Calculated properties

[PET-OMat-S (machine-learned potential)] V6Ga2C [Immm]: lowest ω_opt(Γ) (< 0 if imaginary) = 84.97 1/cm
[DFT-HSE06] φ-AgIn₂ (remark: without LO-TO splitting): highest phonon wavenumber at q = 0 (without LO–TO splitting) = 175 1/cm
[DFT-r2SCAN] LaNiZnGe₂ [I4̄m2, no. 119], fixed LaPdZnGe₂ cell: phonon resistivity ρ_ph perpendicular to c at T = 300 K = 34.96 micro-ohm cm, 300 K lattice-scattering resistivity along c = 47.50 micro-ohm cm, electron-phonon coupling constant λ = 0.481, electron mean free path (EMFP) at 300 K = 6.076 nm
[SCAN+rVV10] anatase-type ZrO₂ (remark: doubtful: it includes the strain energy of another functional's geometry): E − E(P21/c) = 71.76 meV atom⁻¹